Hf4InGaN2 (space group P-6m2), C substituting for N, 1 in 8
functional: r2SCAN
substitution energy: 1.01 eV

rhombohedral graphite (carbon) (space group No. 166), sulfur at a substitutional site, 1-in-64 replacement
functional: rVV10
substitution energy: 3.93 eV

trigonal Cs3As2Cl9 (space group No. 164), rubidium at the cesium position (site 2 of 2), 1-in-6 replacement
functional: r2SCAN
substitution energy: 0.21 eV

hexagonal Sr2NiZn2P3 (space group No. 194), gold at the zinc position, 1-in-12 replacement
functional: r2SCAN
substitution energy: 1.13 eV

orthorhombic Mg2LaPd (space group No. 63), lead at the magnesium position, 1-in-12 replacement
functional: r2SCAN+rVV10
substitution energy: -0.65 eV

φ-AgIn2 (space group I4/mcm), Hf substituting for Ag, 1 in 8
functional: PET-OMat-S (machine-learned potential)
substitution energy: 0.10 eV

Ba2CuZnO4 (space group P4/mmm), B substituting for Zn, 1 in 4
functional: MACE-MPA-0 (machine-learned potential)
substitution energy: -2.76 eV

La3Pt2Zn4 (space group C2/m), Cu substituting for Pt, 1 in 6
functional: r2SCAN
substitution energy: 2.04 eV

monoclinic Ag2HgGeSTe3 (space group No. 8), chlorine at the sulfur position, 1-in-4 replacement
functional: N12
remark: doubtful: it includes the strain energy of another functional's geometry
substitution energy: -0.22 eV

orthorhombic YSc2In3N6 (space group No. 25), germanium at the indium position (site 1 of 3), 1-in-6 replacement
functional: r2SCAN
substitution energy: 1.68 eV

monoclinic KNaCuAs (space group No. 11), zinc at the copper position, 1-in-8 replacement
functional: r2SCAN
substitution energy: 0.53 eV

monoclinic Hf2TiInC (space group No. 10), lead at the indium position, 1-in-6 replacement
functional: r2SCAN
substitution energy: 0.68 eV

rhombohedral GeSi8C (space group No. 160), phosphorus at the silicon position (site 1 of 8), 1-in-32 replacement
functional: TPSS
remark: doubtful: it includes the strain energy of another functional's geometry
substitution energy: -0.58 eV

rhombohedral TiGaF6 (space group No. 148), tin at the titanium position, 1-in-4 replacement
functional: BLYP
remark: doubtful: it includes the strain energy of another functional's geometry
substitution energy: 3.41 eV

CaZnIn5 (space group P4/mmm), Hf substituting for Ca, 1 in 4
functional: PET-OMAD-S (machine-learned potential)
substitution energy: 1.53 eV

BaNiSnGe2 (space group I4mm), Co substituting for Ni, 1 in 5
functional: PET-OMat-S (machine-learned potential)
substitution energy: 0.41 eV